Calculated properties

Compound & Symmetry & System & Functional & Remark & Result \\
\hline
Ru$_{2}$YSiC & Cmcm, No. 63 & - & DFT (r2SCAN) & - & atomic volume 14.9 Å^3/atom \\
La2Cu10H & Amm2 & no spin & DFT (r2SCAN) & - & atomic volume 14.6 Å^3/atom \\
Nb2O4BrCl & P-1 & - & hybrid DFT (HSE06) & - & calculated bandgap energy 2.68 eV \\
Ag$_{3}$Ba$_{4}$F$_{11}$ & R3m, No. 160 & - & r2SCAN+rVV10 & - & atomic volume 18.8 Å^3/atom \\
wz-AlGaN$_{2}$ (thickness t = 20 µm, doping N = 1.8 × 10¹⁶ cm⁻³) & - & - & DFT-PBEsol & - & formation energy with respect to the binary compounds 7.9 meV/atom \\
RbTa2PSe2 & P63/mmc & (0001) surface, another cut & r2SCAN+rVV10 & - & surface energy σ 1.14 J m-2 \\
Os$_{2}$LaSi$_{2}$ & I4/mmm, No. 139 & (001) face & DFT (r2SCAN) & - & workfunction 2.04 eV \\
Cu$_{3}$Mg$_{2}$Si & P6$_{3}$/mmc, No. 194 & - & DFT (r2SCAN) & - & formation enthalpy -0.25 eV per atom \\
solid solution of 45 mol% AlAs in AlSb, Be-doped at a level of 10^17.4 cm⁻³, after growth at 900 °C with anion share 0.25 & - & - & r2SCAN & an upper limit & common logarithm of the compensating charge per cubic centimetre 12 \\
6H hexagonal perovskite Ta$_{2}$SrBa$_{3}$O$_{9}$ & - & - & DFT (r2SCAN) & - & formation enthalpy -3.27 eV per atom \\
Ga$_{4}$NiPa$_{2}$Sb$_{2}$ & I4/mmm, No. 139 & - & DFT (r2SCAN) & - & atomic volume 21.6 Å^3/atom \\
L21 InAg$_{2}$La & - & (331) face & DFT-PBE & - & surface energy σ 0.89 J m-2 \\